Computed values

crystal	symmetry	functional	result
CaRh2P2	I4/mmm	GGA-PBEsol	logarithmically averaged phonon energy ħω_log 24.7 meV; defect-free London length λL 80 nm; coherence length ξ of the defect-free superconductor 161 nm; relative width of the superconducting gap distribution on the Fermi surface 54 %; product λ⟨ω²⟩ of EPC constant and mean square phonon frequency 465 meV²; μ₀H_c(0 K) 20 mT
Mg3Ga	Pm-3m, No. 221	GGA-PBEsol	logarithmically averaged phonon energy ħω_log 13.5 meV; defect-free London length λL 30 nm; coherence length ξ of the defect-free superconductor 1411 nm; product λ⟨ω²⟩ of EPC constant and mean square phonon frequency 142 meV²
Sr6GaGe	Amm2, No. 38	GGA-PBEsol	logarithmically averaged phonon energy ħω_log 7.0 meV; product λ⟨ω²⟩ of EPC constant and mean square phonon frequency 31 meV²
NaMgPdH6	F-43m, No. 216	GGA-PBEsol	logarithmically averaged phonon energy ħω_log 45.3 meV; defect-free London length λL 77 nm; coherence length ξ of the defect-free superconductor 2 nm; relative width of the superconducting gap distribution on the Fermi surface 11 %; product λ⟨ω²⟩ of EPC constant and mean square phonon frequency 12829 meV²
MgRhBi	F-43m, No. 216	GGA-PBEsol	logarithmically averaged phonon energy ħω_log 10.1 meV; defect-free London length λL 40 nm; coherence length ξ of the defect-free superconductor 714 nm; product λ⟨ω²⟩ of EPC constant and mean square phonon frequency 91 meV²
LiPt2Ga	I4/mmm, No. 139	GGA-PBEsol	logarithmically averaged phonon energy ħω_log 12.8 meV; product λ⟨ω²⟩ of EPC constant and mean square phonon frequency 67 meV²
Pd2AgH2	I4/mmm, No. 139	GGA-PBEsol	logarithmically averaged phonon energy ħω_log 41.6 meV; defect-free London length λL 42 nm; coherence length ξ of the defect-free superconductor 191 nm; relative width of the superconducting gap distribution on the Fermi surface 105 %; product λ⟨ω²⟩ of EPC constant and mean square phonon frequency 1428 meV²
TiMo	Fd-3m, No. 227	GGA-PBEsol	logarithmically averaged phonon energy ħω_log 18.8 meV; defect-free London length λL 40 nm; coherence length ξ of the defect-free superconductor 21 nm; relative width of the superconducting gap distribution on the Fermi surface 30 %; product λ⟨ω²⟩ of EPC constant and mean square phonon frequency 441 meV²
AuCdPb	F-43m	GGA-PBEsol	logarithmically averaged phonon energy ħω_log 6.9 meV; defect-free London length λL 36 nm; coherence length ξ of the defect-free superconductor 6374 nm; product λ⟨ω²⟩ of EPC constant and mean square phonon frequency 33 meV²
YRh2B2C	I4/mmm, No. 139	GGA-PBEsol	logarithmically averaged phonon energy ħω_log 23.2 meV; defect-free London length λL 49 nm; coherence length ξ of the defect-free superconductor 3446 nm; product λ⟨ω²⟩ of EPC constant and mean square phonon frequency 585 meV²
SrGa7	P4/mmm	GGA-PBEsol	logarithmically averaged phonon energy ħω_log 10.6 meV; defect-free London length λL 40 nm; coherence length ξ of the defect-free superconductor 2400 nm; product λ⟨ω²⟩ of EPC constant and mean square phonon frequency 90 meV²
LaNiPt4	P-6m2, No. 187	GGA-PBEsol	logarithmically averaged phonon energy ħω_log 8.9 meV; defect-free London length λL 57 nm; coherence length ξ of the defect-free superconductor 1846 nm; product λ⟨ω²⟩ of EPC constant and mean square phonon frequency 64 meV²
SrZn2	Imma	GGA-PBEsol	logarithmically averaged phonon energy ħω_log 9.2 meV; defect-free London length λL 64 nm; coherence length ξ of the defect-free superconductor 933 nm; product λ⟨ω²⟩ of EPC constant and mean square phonon frequency 59 meV²
antifluorite Ir2P	-	GGA-PBEsol	logarithmically averaged phonon energy ħω_log 14.3 meV; product λ⟨ω²⟩ of EPC constant and mean square phonon frequency 126 meV²
TiP	Fm-3m, No. 225	GGA-PBEsol	logarithmically averaged phonon energy ħω_log 21.3 meV; defect-free London length λL 44 nm; coherence length ξ of the defect-free superconductor 98 nm; relative width of the superconducting gap distribution on the Fermi surface 82 %; product λ⟨ω²⟩ of EPC constant and mean square phonon frequency 404 meV²; μ₀H_c(0 K) 59 mT
Li2Ca	Fd-3m	GGA-PBEsol	logarithmically averaged phonon energy ħω_log 19.1 meV; product λ⟨ω²⟩ of EPC constant and mean square phonon frequency 133 meV²; μ₀H_c(0 K) 0 mT
Ti4PbC2Bi	P-6m2, No. 187	GGA-PBEsol	logarithmically averaged phonon energy ħω_log 23.3 meV; product λ⟨ω²⟩ of EPC constant and mean square phonon frequency 416 meV²
alpha-ThSi2	-	GGA-PBEsol	logarithmically averaged phonon energy ħω_log 18.6 meV; defect-free London length λL 44 nm; coherence length ξ of the defect-free superconductor 167 nm; relative width of the superconducting gap distribution on the Fermi surface 34 %; product λ⟨ω²⟩ of EPC constant and mean square phonon frequency 417 meV²
CaPtBi	F-43m	GGA-PBEsol	logarithmically averaged phonon energy ħω_log 8.9 meV; defect-free London length λL 54 nm; coherence length ξ of the defect-free superconductor 1171 nm; product λ⟨ω²⟩ of EPC constant and mean square phonon frequency 55 meV²
NaPb6Sn	P4/mmm, No. 123	GGA-PBEsol	logarithmically averaged phonon energy ħω_log 5.8 meV; defect-free London length λL 51 nm; coherence length ξ of the defect-free superconductor 164 nm; relative width of the superconducting gap distribution on the Fermi surface 28 %; product λ⟨ω²⟩ of EPC constant and mean square phonon frequency 41 meV²
Zr4BSe3	R3m	GGA-PBEsol	logarithmically averaged phonon energy ħω_log 20.4 meV; defect-free London length λL 77 nm; coherence length ξ of the defect-free superconductor 1569 nm; product λ⟨ω²⟩ of EPC constant and mean square phonon frequency 308 meV²
δ′-NbN	P63/mmc	GGA-PBEsol	logarithmically averaged phonon energy ħω_log 32.2 meV; product λ⟨ω²⟩ of EPC constant and mean square phonon frequency 319 meV²
rock-salt LaTe	-	GGA-PBEsol	logarithmically averaged phonon energy ħω_log 8.5 meV; defect-free London length λL 47 nm; coherence length ξ of the defect-free superconductor 2985 nm; product λ⟨ω²⟩ of EPC constant and mean square phonon frequency 49 meV²; Jd (clean limit) 2 MA/cm²
Ti2AlN	P6_3/mmc, No. 194	GGA-PBEsol	logarithmically averaged phonon energy ħω_log 34.8 meV; product λ⟨ω²⟩ of EPC constant and mean square phonon frequency 480 meV²